Simulation summary

Formula  Functional  Result
NV⁻ in diamond with cap Ge and side Ge at (+1, +1, 0)% strain, 0.57% ¹³C  VASP (PBE) and PyCCE  number of nuclear memory qubits per defect 0.150; Ramsey dephasing time 4.08 µs; T<sub>2</sub>,echo 1.70 ms
NV⁻ center in 3C-SiC with 2.2% ¹³C and 4.7% ²⁹Si under (+1.5, −0.5, 0)% strain  Ours   (PBE, 216 sites) and PyCCE  number of nuclear memory qubits per defect 0.835; Ramsey dephasing time 0.507 µs; T<sub>2</sub>,echo 1.22 ms
negatively charged NV center with a back tin atom in cubic SiC strained by (0%, 0%, +1%) at ¹³C and ²⁹Si abundances of 2.1% and 2.4%  r2SCAN hyperfine tensors  number of nuclear memory qubits per defect 0.559